First-principles data

We ran DFT (PBE) on LiI (Fm-3m) and found that its formation energy is -1.30 eV/atom. Experiment gives LiI (Fm-3m) a formation enthalpy of -270.3 kJ/mol (cubic, 298 K).

When V3BiSb (R-3m, rhombohedral) is calculated with MS2 (remark: doubtful: it includes the strain energy of another functional's geometry), the formation energy is -0.09 eV/atom.

When lutetia (R-3c, rhombohedral) is calculated with r2SCAN+D3(BJ) (remark: doubtful: it includes the strain energy of another functional's geometry), the formation energy is -3.87 eV/atom. Measurements on Lu2O3 (C-type, Ia-3) find a formation enthalpy of -1878 kJ/mol.

When potassium stannate (Pnma, orthorhombic) is calculated with SevenNet-0+D3(BJ) (machine-learned potential), the formation energy is -1.77 eV/atom.

When ordered Ta0.5Nb0.5WO4 (Cmm2, orthorhombic) is calculated with DFT (PBE), the formation energy is -2.25 eV/atom.

We ran PET-OMAD-S (machine-learned potential) on In6AsP2Sb3 (P31m, trigonal) and found that its formation energy is -0.09 eV/atom.

We ran PBE+D2 on B20 cobalt monosilicide (P213, cubic) (remark: doubtful: it includes the strain energy of another functional's geometry) and found that its formation energy is -0.63 eV/atom. Experimentally, it has a formation enthalpy of -100.4 kJ/mol (298 K).

When Cs2CrS2 (Ibam, orthorhombic) is calculated with DFT (PBE) (remark: doubtful: it includes the strain energy of another functional's geometry), the formation energy is -1.07 eV/atom.

When palladium monosilicide (Pmmn, orthorhombic) is calculated with r2SCAN+rVV10 (remark: doubtful: it includes the strain energy of another functional's geometry), the formation energy is -0.47 eV/atom. When PdSi (Pnma) is measured, the formation enthalpy is -54 kJ/mol.

When WMoSO3 (Amm2, orthorhombic) is calculated with DFT (PBE) (remark: doubtful: it includes the strain energy of another functional's geometry), the formation energy is -1.40 eV/atom.

We ran PW91 on TiNbGe2Si2 (C2, monoclinic) (remark: doubtful: it includes the strain energy of another functional's geometry) and found that its formation energy is -0.41 eV/atom.

We ran DFT (LDA) on a freestanding sheet of ordered MoSe1.5Te0.5 and found that its formation energy is -0.57 eV/atom.

When HfZrP2Cl2 (Pm) is calculated with PET-OMat-S+D3(BJ) (machine-learned potential), the formation energy is -1.22 eV/atom.

We ran DFT (PBEsol) on LaRhSi3 (I4mm) (remark: doubtful: it includes the strain energy of another functional's geometry) and found that its formation energy is -0.89 eV/atom.

We ran SevenNet-l3i5 (machine-learned potential) on AgCuIn6 (C2/m, monoclinic) and found that its formation energy is 0.04 eV/atom.

When Sn2GeCSi4O16 (C2, monoclinic) is calculated with DFT (LDA) (remark: doubtful: it includes the strain energy of another functional's geometry), the formation energy is -2.30 eV/atom.